DFT results

Calculations on an adlayer of tmeda on Al-terminated Ni2Al3(10-11) (1.21 nm² cell, tmeda: tetramethylethylenediamine) with rev-vdW-DF2 (remark: not checked against measurements) yield a mean adsorption energy per adsorbate (negative if bound) (0.8 per nm²) of -1.65 eV, a mean adsorption energy per adsorbate (negative if bound) (1.7 per nm²) of -1.34 eV and a mean adsorption energy per adsorbate (negative if bound) (2.5 per nm²) of -1.13 eV. With optB88-vdW//rev-vdW-DF2, we obtain for an adsorbate layer of NO on NiAl(100) with Al termination (cell cross-section 1.0 nm^2) (remark: not checked against measurements; the surface itself rearranges; at best metastable in rev-vdW-DF2) a mean adsorption energy per adsorbate (negative if bound) (11.0 per nm²) of -3.48 eV. Calculations on an adlayer of CH3 on Ir(100) (1.19 nm² cell) with rev-vdW-DF2 yield a mean adsorption energy per adsorbate (negative if bound) (0.8 per nm²) of -2.37 eV, a mean adsorption energy per adsorbate (negative if bound) (3.4 per nm²) of -2.39 eV, a mean adsorption energy per adsorbate (negative if bound) (5.0 per nm²) of -2.40 eV, a mean adsorption energy per adsorbate (negative if bound) (6.7 per nm²) of -2.42 eV, a mean adsorption energy per adsorbate (negative if bound) (8.4 per nm²) of -2.28 eV and a mean adsorption energy per adsorbate (negative if bound) (10.1 per nm²) of -2.13 eV. With optB88-vdW//rev-vdW-DF2, we obtain for a CH3 overlayer on the Al/Cu-terminated η2-CuAl(001) surface, indexed with b < c < a (cell cross-section 1.23 nm^2) (remark: not checked against measurements) a mean adsorption energy per adsorbate (negative if bound) (0.8 per nm²) of -2.50 eV, a mean adsorption energy per adsorbate (negative if bound) (4.1 per nm²) of -2.42 eV, a mean adsorption energy per adsorbate (negative if bound) (5.7 per nm²) of -2.33 eV, a mean adsorption energy per adsorbate (negative if bound) (8.1 per nm²) of -2.22 eV and a mean adsorption energy per adsorbate (negative if bound) (8.9 per nm²) of -2.03 eV. With optB88-vdW//rev-vdW-DF2, we obtain for NH3 adsorbed on Al/Ru-terminated RuAl(110) (cell cross-section 1.01 nm^2) (remark: not checked against measurements) a mean adsorption energy per adsorbate (negative if bound) (7.9 per nm²) of -0.54 eV. Calculations on CO adsorbed on Si/Ti-terminated Ti5Si3(0001) (cell cross-section 1.44 nm^2) with RPBE//rev-vdW-DF2 (remark: not checked against measurements; the surface itself rearranges; at best metastable in rev-vdW-DF2) yield a mean adsorption energy per adsorbate (negative if bound) (15.3 per nm²) of -0.21 eV. Calculations on CH2CHCHCH2/Rh(100) (cell cross-section 1.16 nm^2) with r2SCAN+rVV10//rev-vdW-DF2 (remark: at best metastable in rev-vdW-DF2; a forced packing, past saturation) yield a mean adsorption energy per adsorbate (negative if bound) (4.3 per nm²) of -1.92 eV.